Compound; Space group; Method; Energy of formation [eV per atom]; experiment
Co2SeO3F2; #62; r2SCAN+U; -1.6; -
NOCl; P21/c; optB86b-vdW; -0.1; -
LiMgPdSn-type AlCoFeTi; -; r²SCAN; -0.5; -
In3Sr; #194; r²SCAN; -0.4; -
CsSb2S4; #2; r2SCAN+rVV10; -0.7; -
BiAgPd3; #8; r2SCAN+rVV10; -0.2; -
W3Ta4Ti; #160; r²SCAN; 0.0; -
CuV2; #11; r²SCAN; 0.0; -
Ir2CaBa3O9; #164; r²SCAN; -2.2; -
YbC6; #194; r²SCAN; -0.1; -
SnHf; #198; r²SCAN; -0.3; -
rhombohedral BaTiO3; R3m; r²SCAN; -3.4; BaTiO3 (P4mm): formation enthalpy = -1659.8 kJ/mol (298 K)
cobalt ludwigite (Co3O5B); -; HSE; -1.7; -
Au11Sr3; #71; r²SCAN; -0.6; -
Mo2CaO4; #227; r2SCAN+U+rVV10; -2.4; -
YBaSi4N7; #186; HSE; -1.4; -